Simulation summary

Ag3Cu4 (I4mm); r2SCAN meta-GGA; unit-cell edge length a: 2.817 Å; c lattice constant: 24.71 Å
Ti2Sn3Se10 (P-1); rVV10; unit-cell edge length a: 3.778 Å; lattice parameter b: 9.056 Å; c lattice constant: 11.91 Å
HfIrSn (110) (F-43m), film 8.9 angstroms in thickness; GGA-PBEsol; work function: 4.14 eV
ordered AlSb0.5P0.5 (P-4m2); r2SCAN meta-GGA; VRH shear modulus G: 40.50 GPa; Hill Young's modulus E_H: 101.8 GPa; highest zone-center phonon frequency of the computed cell: 387.2 cm⁻¹; energy relative to the composition-weighted average of AlP and AlSb in their F-43m forms: 77.56 meV per atom; Poisson's ratio ν_H in the Hill approximation: 0.257; polycrystalline longitudinal sound velocity: 5.968 km s⁻¹
ZrSnS2Se2 (Cm), Bi substituting for Sn (5-fold site), 1 in 4; PET-OMat-S (machine-learned potential); energy of substitution: 0.54 eV
CoNiCu2 (11-20) (R3m), film 6.2 angstroms in thickness; HISS; work function: 4.18 eV
In3Ga2AlN3As3 (Cm); PET-OMAD-S (machine-learned potential); polycrystalline longitudinal sound velocity: 4.836 km s⁻¹; transverse sound velocity v_t of the polycrystalline aggregate: 2.472 km s⁻¹; Debye temperature from elastic constants: 311.0 K
K2BaCd2Te4 (C2/m), (010) surface, 6.9 Å film; GGA-PBEsol; calculated E_g^dir: 0.196 eV
GaAl2N2As (P1), neutral arsenic vacancy (VAs) (site 1 of 2), periodic cell with 24 atoms; r2SCAN meta-GGA; average outward displacement of the defect's nearest neighbors: -0.312 Å; maximum displacement of a host atom from its unrelaxed position: 0.559 Å
CoAsS (P213), Sb substituting for As, 1 in 8; r2SCAN meta-GGA; unit-cell edge length a: 5.594 Å; doped-site bond distance d_avg, averaged over the 4 nearest neighbours: 2.435 Å; relative variation of the volume per atom: 2.009 %
BaAuZn2Si (I4mm), indium substituting for zinc (InZn), substituted fraction x = 1/10; HSE06 hybrid DFT; energy of substitution: -0.09 eV
Fe3InSnPb (Amm2); HSE06 hybrid DFT; volume per atom: 20.1 Å3/atom
Hf4CoAg (101) (P4/mmm), film 9.1 angstroms in thickness; r2SCAN meta-GGA (remark: doubtful); surface energy: 2.26 J/m^2
CoCu2 (P-6m2); HSEsol; electronic DOS in a window of about ±0.2 eV centered on the Fermi energy: 0.275 states/eV per atom; spin polarization near E_F: -13.57 %; largest on-site spin moment: 2.087 μB
B2 YbZn, gold substituting for zinc (AuZn), substituted fraction x = 1/16; HSE06 hybrid DFT (remark: doubtful); electronic DOS in a window of about ±0.4 eV centered on the Fermi energy: 0.545 states/eV per atom
CoPtNi2Al4 (P4mm), (110) surface, 10.2 Å film; DFT-LDA; electronic DOS in a window of about ±0.2 eV centered on the Fermi energy: 0.528 states/eV per atom; spin polarization near E_F: -5.99 %; largest on-site spin moment: 0.480 μB
Al2Si2O7 (010) (C2/m), film 8.1 angstroms in thickness; rigid-ion Morse (force field); surface energy: 2.38 J/m^2
Ag2HgGeS3Te (Cm), (010) surface, 8.0 Å film; HSE06 hybrid DFT; calculated E_g^dir: 2.201 eV
Al2C (P63/mmc); HISS; electronic DOS in a window of about ±0.4 eV centered on the Fermi energy: 0.011 states/eV per atom
Zr4MoIr3 (I4/mmm), iron substituting for iridium (FeIr) (site 2 of 2), substituted fraction x = 1/12; r2SCAN meta-GGA; unit-cell edge length a: 4.682 Å; c lattice constant: 12.98 Å; doped-site bond distance d_avg, averaged over the 8 nearest neighbours: 2.830 Å; relative variation of the volume per atom: -0.312 %
La6In2N (Fm-3m), (111) surface, 5.8 Å film; PET-OMat-S (machine-learned potential); surface energy: 0.51 J/m^2
In2SiS3 (P-1), 2D form, 2 ML; r²SCAN+rVV10; electron effective mass m*: 0.94 m_e
Pt7Ag (Fm-3m), neutral platinum vacancy (VPt) (next to 2 Ag and 10 Pt), 32-atom host supercell, Ag-rich regime; rev-vdW-DF2 (remark: doubtful: it includes the strain energy of another functional's geometry); E_form: 1.30 eV
Pt4GaSi (P4/mmm), neutral silicon-on-platinum antisite defect (SiPt), vs. pure elements, 24 atoms/cell; GGA-PBEsol; E_form: 2.02 eV
Rb3K2CuP2 (R-3m); r²SCAN+D4+SOC; E_form: -0.35 eV atom⁻¹
AsP, germanium substituting for arsenic (GeAs) in a sheet, 6.25% Ge doping; r2SCAN meta-GGA; IP: 5.65 eV
Ba3La4O9 (R3); r2SCAN meta-GGA; electron effective mass m*: 0.65 m_e
Pd5Te (100) (Cmmm), film 8.1 angstroms in thickness; DFT-LDA; work function: 5.05 eV
CsPrCdSe3 (Cmcm); GGA-PBEsol; electronic DOS in a window of about ±0.4 eV centered on the Fermi energy: 0.938 states/eV per atom; spin polarization near E_F: 99.99 %; largest on-site spin moment: 2.034 μB
ordered AlAs0.5Sb0.5 (Pm); rSCAN (remark: doubtful: it includes the strain energy of another functional's geometry); E_form: -0.42 eV atom⁻¹
Mo9NiSi6 (C2), neutral silicon vacancy (VSi) (next to 8 Mo and 2 Si), periodic cell with 32 atoms; r²SCAN+rVV10; electronic DOS in a window of about ±0.4 eV centered on the Fermi energy: 0.572 states/eV per atom
Y3RhPd2In2Sn (Amm2); PET-OMat-S (machine-learned potential); compression modulus: 90 GPa